Computed values

We ran PBEsol + SOC on shandite-type Tl₂Rh₃S₂ and found that its electrical resistivity at 300 K is 100 uOhm cm.
We ran r2SCAN on the tantalum chromium nitride Ta₃Cr₃N (No. 227) (remark: without LO-TO splitting) and found that its ω_max(Γ) is 597 cm⁻¹.
When PtGeSe (Pca21) is calculated with r2SCAN, the ion-clamped dielectric constant is 19.1, the ε0 − ε∞ is 5.27, the refractive index (RI) is 4.38, the birefringence Δn is 0.037, the R (below Eg) is 0.394 and the clamped-ion polarisability is 11.4 Å³ per formula unit.
We ran r2SCAN on AlSiCN (No. 156) and found that its one-dimensional r.m.s. amplitude of vibration of aluminum atoms at 298 K is 0.055 Å, its one-dimensional r.m.s. amplitude of vibration of silicon atoms at 298 K is 0.050 Å, its one-dimensional r.m.s. amplitude of vibration of carbon atoms at 298 K is 0.056 Å and its one-dimensional r.m.s. amplitude of vibration of nitrogen atoms at 298 K is 0.056 Å.
When the silver nickel fluoride Ag₇NiF₁₂ (No. 148) is calculated with r²SCAN+U, the average phonon frequency of the Ag atoms is 108 cm⁻¹, the average phonon frequency of the Ni atoms is 230 cm⁻¹ and the average phonon frequency of the F atoms is 223 cm⁻¹.
When ordered Mg₀.₅Cd₀.₂₅Zn₀.₂₅O (No. 121) (calculated at 300 K) is calculated with r2SCAN, the lattice thermal conductivity (kL) is 22 W/(m K), the phonon thermal conductivity of the isotopically pure crystal is 23 W/(m K), the polycrystalline lattice thermal conductivity (100 nm grain size) is 12 W/(m K), the lattice thermal diffusivity is 8.7 mm²/s, the constant-volume heat capacity is 2.52 MJ/(m³ K) and the anharmonic phonon linewidth as a percentage of phonon frequency (weighted by heat capacity) is 0.87.
When the zirconium ruthenium antimonide Zr₂Ru₃Sb₂ (No. 160) is calculated with HSE06, the ion-clamped dielectric constant is 20.3, the refractive index (RI) is 4.50, the birefringence Δn is 0.087, the R (below Eg) is 0.405 and the clamped-ion polarisability is 26.6 Å³ per formula unit.
When TiLuO₃ perovskite is calculated with r²SCAN+U and HSE06, the highest polar longitudinal optical phonon frequency is 710 cm⁻¹.